DFT results

[ωB97M-V//ωB97X-D3(BJ)] the reactant complex of the gas-phase reaction Hf(N(CH3)2)3Cp + HOSiH2OSiH2OH → Hf(OSiH2OSiH2OH)(N(CH3)2)3 + CpH, singlet; path: proton relay through the neighboring OH; second reactant: a molecular model of a pair of neighbouring silanols; surface modeled: silica (remark: not checked against measurements): enthalpy change from the free reactants at 298 K = -84.1 kJ/mol
[r²SCAN-D4//ωB97X-D3(BJ)] reactant complex of the gas-phase reaction Al(CH3CH(CH3)O)(CH3)2 + SiH3NHSiH3 → Al(CH3CH(CH3)O)(N(SiH3)2)(CH3) + CH4, singlet; second reactant: a molecular model of an imide bridge; surface modeled: silicon nitride (remark: not checked against measurements): enthalpy change from the free reactants at 298 K = -79.6 kJ/mol
[ωB97M-V//ωB97X-D3(BJ)] pre-reaction complex of the gas-phase ligand exchange ZrF4 + AlH(CH3)2 → ZrHF3 + Al(CH3)2F, singlet spin state (remark: not checked against measurements): enthalpy change from the free reactants at 298 K = -84.6 kJ/mol
[PW6B95-D3(BJ)//ωB97X-D3(BJ)] reactant complex (RC) for MoO2Br2 + Si(OH)(OSiH3)3 → MoO2(OH)Br + SiBr(OSiH3)3 in the gas phase, singlet; second reactant: a molecular model of a lone silanol; surface modeled: silica (remark: not checked against measurements): enthalpy change from the free reactants at 298 K = -47.1 kJ/mol
[PBE0-D3(BJ)//ωB97X-D3(BJ)] reactant complex of the gas-phase oxidative addition Mo(CH2CHCH2)Cp(CO) + NH3 → MoH(CH2CHCH2)(NH2)Cp(CO), singlet spin state (remark: not checked against measurements): enthalpy change from the free reactants at 298 K = -117.3 kJ/mol
[ωB97M-V//ωB97X-D3(BJ)] reactant complex of the gas-phase protolysis Ir(Me-amd)(CO)2 + N2H4 → Ir(NH2NH)(CO)2 + HMe-amd, singlet; HMe-amd: N,N'-dimethylacetamidine, Me-amd: N,N'-dimethylacetamidinate (remark: not checked against measurements): enthalpy change from the free reactants at 298 K = -25.5 kJ/mol
[PW6B95-D3(BJ)//ωB97X-D3(BJ)] intermediate of the gas-phase oxidative addition RhCp + H2 → RhH2Cp, on the triplet surface, with both reactant-side and product-side bonds (remark: not checked against measurements): enthalpy change from the free reactants at 298 K = -67.3 kJ/mol
[ωB97M-V//ωB97X-D3(BJ)] pre-reaction complex of the gas-phase oxidative addition CuCl + CH3OH → CuH(CH3O)Cl, singlet spin state (remark: not checked against measurements): enthalpy change from the free reactants at 298 K = -114.2 kJ/mol
[ωB97M-V//ωB97X-D3(BJ)] reactant complex of the gas-phase ligand exchange RuOF4 + SiH3N(CH3)2 → RuO(N(CH3)2)F3 + SiH3F, singlet spin state (remark: not checked against measurements): enthalpy change from the free reactants at 298 K = -100.4 kJ/mol
[r²SCAN-D4//ωB97X-D3(BJ)] reactant complex of the gas-phase ligand exchange CuCl + SiH3N(CH3)2 → Cu(N(CH3)2) + SiH3Cl, singlet spin state (remark: not checked against measurements): enthalpy change from the free reactants at 298 K = -179.7 kJ/mol
[PBE0-D3(BJ)//ωB97X-D3(BJ)] reactant complex of the gas-phase abstraction Ir(MeCp)(chd) + OH → Ir(cyclo[C(CH2)CHCHCHCH])(chd) + H2O, doublet; chd: 1,3-cyclohexadiene (remark: not checked against measurements): enthalpy change from the free reactants at 298 K = -66.1 kJ/mol
[ωB97M-V//ωB97X-D3(BJ)] reactant complex of the gas-phase ligand exchange Cu(iPr-amd) + AlH(CH3)2 → CuH + Al(iPr-amd)(CH3)2, singlet; iPr-amd: N,N'-diisopropylacetamidinate (remark: not checked against measurements): enthalpy change from the free reactants at 298 K = -233.6 kJ/mol
[ωB97M-V//ωB97X-D3(BJ)] product complex of the gas-phase ligand exchange InCp + Al(CH3)3 → In(CH3) + Al(CH3)2Cp, singlet spin state (remark: not checked against measurements): enthalpy change from the free reactants at 298 K = 55.6 kJ/mol
[ωB97M-V//ωB97X-D3(BJ)] reactant complex of the gas-phase reaction Mo(cyclo[CH2CHCHCHCHCHCH])(CO)2 + SiH3OH → MoH(cyclo[CH2CHCHCHCHCHCH])(OSiH3)(CO)2, singlet; second reactant: a molecular model of a lone silanol, in its smallest model; surface modeled: silica (remark: not checked against measurements): enthalpy change from the free reactants at 298 K = -105.4 kJ/mol
[PBE0-D3(BJ)//ωB97X-D3(BJ)] pre-reaction complex of the gas-phase ligand exchange TaF5 + AlH(CH3)2 → TaHF4 + Al(CH3)2F, singlet spin state (remark: not checked against measurements): enthalpy change from the free reactants at 298 K = -101.1 kJ/mol
[r²SCAN-D4//ωB97X-D3(BJ)] the reactant complex of the gas-phase protolysis TiF4 + CH3OH → Ti(CH3O)F3 + HF, singlet (remark: not checked against measurements): enthalpy change from the free reactants at 298 K = -60.9 kJ/mol
[r²SCAN-D4//ωB97X-D3(BJ)] pre-reaction complex of the gas-phase ligand exchange PtCl2(CO)2 + AlI3 → PtClI(CO)2 + AlClI2, singlet spin state (remark: not checked against measurements): enthalpy change from the free reactants at 298 K = -66.5 kJ/mol
[r²SCAN-D4//ωB97X-D3(BJ)] product complex for the gas-phase silylation reaction RhCl3 + Si2H6 → Rh(SiH3)Cl2 + SiH3Cl, singlet spin state (remark: not checked against measurements; a ground state's spin is unsure): enthalpy change from the free reactants at 298 K = -294.4 kJ/mol
[PW6B95-D3(BJ)//ωB97X-D3(BJ)] an intermediate of the gas-phase ligand exchange Al(CH3CH(CH3)O)(CH3)2 + AlCl3 → Al(CH3CH(CH3)O)(CH3)Cl + Al(CH3)Cl2, singlet, with both the old and the new bonds (remark: not checked against measurements): enthalpy change from the free reactants at 298 K = -122.0 kJ/mol
[r²SCAN-D4//ωB97X-D3(BJ)] product complex of the gas-phase protolysis Ru(C2H5)Cp(CO)2 + HCl → Ru(C2H5)Cl(CO)2 + CpH, singlet spin state (remark: not checked against measurements): enthalpy change from the free reactants at 298 K = 7.7 kJ/mol
[PW6B95-D3(BJ)//ωB97X-D3(BJ)] pre-reaction complex of the gas-phase oxidative addition MoCl4 + CH3OH → MoH(CH3O)Cl4, triplet state (remark: not checked against measurements): enthalpy change from the free reactants at 298 K = -70.0 kJ/mol
[PBE0-D3(BJ)//ωB97X-D3(BJ)] the product complex of the gas-phase ligand exchange MoCl5 + Al(CH3)3 → Mo(CH3)Cl4 + Al(CH3)2Cl, doublet (remark: not checked against measurements): enthalpy change from the free reactants at 298 K = -162.9 kJ/mol
[ωB97M-V//ωB97X-D3(BJ)] reactant complex of the gas-phase abstraction Ru(acac)2(CO)2 + H → Ru(CH3C(O)CHC(CH2)O)(acac)(CO)2 + H2, doublet; acac: acetylacetonate (remark: not checked against measurements): enthalpy change from the free reactants at 298 K = 0.6 kJ/mol
[PBE0-D3(BJ)//ωB97X-D3(BJ)] pre-reaction complex of the gas-phase oxidative addition Ni(PF3)3 + Si2H6 → Ni(SiH3)2(PF3)3, singlet spin state (remark: not checked against measurements): enthalpy change from the free reactants at 298 K = -80.4 kJ/mol
[PBE0-D3(BJ)//ωB97X-D3(BJ)] intermediate of the gas-phase oxidative addition Rh(acac) + SiH2Cl2 → Rh(SiH2Cl)(acac)Cl, triplet, with both the old and the new bonds, off the path; acac: acetylacetonate (remark: not checked against measurements; a ground state's spin is unsure): enthalpy change from the free reactants at 298 K = -129.6 kJ/mol
[PW6B95-D3(BJ)//ωB97X-D3(BJ)] reactant complex of the gas-phase reaction Hf(CH3)2Cp2 + Si(OH)(OSiH3)3 → Hf(OSi(OSiH3)3)(CH3)Cp2 + CH4, singlet; second reactant: a molecular model of a lone silanol; surface modeled: silica (remark: not checked against measurements): enthalpy change from the free reactants at 298 K = -33.5 kJ/mol
[PW6B95-D3(BJ)//ωB97X-D3(BJ)] complex of Ti(CH3)F3 with Al(CH3)2F formed when TiF4 and Al(CH3)3 exchange ligands in the gas phase, singlet spin state (remark: not checked against measurements): enthalpy change from the free reactants at 298 K = -133.5 kJ/mol
[PW6B95-D3(BJ)//ωB97X-D3(BJ)] product complex of the gas-phase reaction HfCp2Cl2 + HOSiH2OSiH2OH → Hf(OSiH2OSiH2OH)CpCl2 + CpH, singlet; second reactant: a molecular model of a pair of neighbouring silanols; surface modeled: silica (remark: not checked against measurements): enthalpy change from the free reactants at 298 K = -69.6 kJ/mol
[PW6B95-D3(BJ)//ωB97X-D3(BJ)] an intermediate of the gas-phase reaction Si(CH3)2(N(CH3)2)2 + Si(NH2)4 → Si(CH3)2(NH2)(N(CH3)2) + Si(NH2)3(N(CH3)2), singlet, with both the old and the new bonds; second reactant: a molecular model of an amino group; surface modeled: silicon nitride (remark: not checked against measurements): enthalpy change from the free reactants at 298 K = 94.3 kJ/mol
[PW6B95-D3(BJ)//ωB97X-D3(BJ)] product complex of the gas-phase ligand exchange BCl3 + Al(N(CH3)2)3 → BCl2N(CH3)2 + Al(N(CH3)2)2Cl, singlet spin state (remark: not checked against measurements): enthalpy change from the free reactants at 298 K = -299.2 kJ/mol
[PBE0-D3(BJ)//ωB97X-D3(BJ)] intermediate of the gas-phase reaction Hf(N(CH3)2)3Cp + SiH(NH2)3 → HfH(N(CH3)2)2Cp + Si(NH2)3(N(CH3)2), singlet, with both the old and the new bonds; second reactant: a molecular model of a hydride on nitride; surface modeled: silicon nitride (remark: not checked against measurements): enthalpy change from the free reactants at 298 K = -25.2 kJ/mol
[r²SCAN-D4//ωB97X-D3(BJ)] reactant complex (RC) for MoOF4 + Si(NH2)(OSiH3)3 → Mo(NHSi(OSiH3)3)(OH)F4 (gas phase), singlet; second reactant: a molecular model of an amino group on oxide; surface modeled: silicon oxynitride (remark: not checked against measurements): enthalpy change from the free reactants at 298 K = -53.2 kJ/mol